First-principles data

1. Hf2AuC (Cmcm): DFT (r2SCAN) formation energy from the elements -0.84 eV/atom
2. SiC(0 3 1) slab (Pbam): DFT (r2SCAN) surface energy γ 2.78 J/m^2 [experiment: SiC (phase not stated): mean surface energy = 2.8 J/m² (ceramic)]
3. BPH (P-3m1), Si substitutional on P: r2SCAN+rVV10, against HSE06's band edges dopant acceptor level above the VBM 0.98 eV, ionization energy of the deepest defect level, measured from the nearer band edge 0.98 eV
4. LuMn26Co27 (Pm-3m): DFT (r2SCAN) largest atomic magnetic moment 3.13 μ_B, μ_0M_s 1.97 T, magnitude of the spin polarisation of the Fermi-level density of states 79 %, energy of the lowest non-ferromagnetic order relative to the ferromagnetic state 15 meV per magnetic atom
5. LaPt2Al(10-12) slab (P6_3/mmc): DFT (r2SCAN) work function 3.77 eV
6. Zr8C7Sb2 (P-3m1): DFT (r2SCAN) formation energy from the elements -0.92 eV/atom
7. Rh2O3(II)-type Fe2O3: r2SCAN+U largest atomic magnetic moment 3.90 μ_B, μ_0M_s 0.00 T, energy of the lowest non-ferromagnetic order relative to the ferromagnetic state -215 meV per magnetic atom [experiment: Fe2O3 (maghemite): saturation magnetisation = 0.478 T (300 K); Fe2O3 (α, corundum, R-3c): ordered moment = 5 μB (for Fe)]
8. Ag2GeTe3 (Cc): r2SCAN+rVV10 mean atomic volume 28.8 Å^3/atom
9. Sc4ZrN4(3 1 0) slab (I4/m): DFT (r2SCAN) work function 2.52 eV
10. fcc Zr: DFT (r2SCAN) crystallographic density Dx 6.49 g cm⁻³, decomposition energy ΔEd (compound minus competing phases) 70 meV/atom, cohesive energy per atom 5.62 eV/atom, electronic density of states at the Fermi level N(EF) 1.43 per eV per atom [experiment: Zr (P63/mmc): cohesive energy = 6.25 eV per atom (tabulated as surface binding energy, taken equal to cohesive energy); Zr (hexagonal, P63/mmc): density = 6.51 g/cm³ (298 K)]
11. ScTiN (P-3m1): DFT (r2SCAN) mean atomic volume 14.1 Å^3/atom
12. HfTi2SbN2(0001) slab (P6_3/mmc): DFT (r2SCAN) work function 5.24 eV
13. NiV2O6 (Pmma): r2SCAN+U calculated energy gap 2.10 eV
14. TaTeCl3 (P2/c): DFT (r2SCAN) net magnetic moment μ 0.00 Bohr magnetons per atom
15. half-Heusler ScRhTe: DFT (r2SCAN) net magnetic moment μ 0.00 Bohr magnetons per atom
16. LiMgZrTaN4 (C2): DFT (r2SCAN) crystallographic density Dx 6.87 g cm⁻³, decomposition energy ΔEd (compound minus competing phases) 18 meV/atom, cohesive energy per atom 5.95 eV/atom
17. Cs8RaTi2O9 (P1): DFT (r2SCAN) formation energy from the elements -2.20 eV/atom
18. MgHf(BO3)2 (R-3): r2SCAN+rVV10 formation energy from the elements -3.13 eV/atom
19. NaLi3CdGe2TeSe6 (Cc): hybrid DFT (HSE06) calculated min. direct gap 2.72 eV, calculated electronic band gap Eg with SOC included 2.58 eV
20. Sr6MgFe2WO14 (C2): r2SCAN+U (remark: the crystal is unstable) energy cost of O2 loss 0.96 eV per molecule
21. Lu5MgSc5SiO18(1 3 0) slab (Cm): DFT (r2SCAN) surface energy γ 1.05 J/m^2
22. Mg5MnO6 (C2/m): r2SCAN+U mean atomic volume 9.6 Å^3/atom
23. ordered Mg0.75Cd0.25Te(1 0 0) slab (P-43m): r2SCAN+rVV10 surface energy γ 0.60 J/m^2
24. AgGaP2S6 (P21), (010) surface: r2SCAN+rVV10 surface energy γ 0.14 J/m^2